Simulation summary

Crystal, Symmetry, Functional, Remark, ΔE_mix vs. F-43m CdO and F-43m ZnO [meV/atom]
cubic ordered Zn0.75Cd0.25O, P-43m, LDA, doubtful: it includes the strain energy of another functional's geometry, 21.58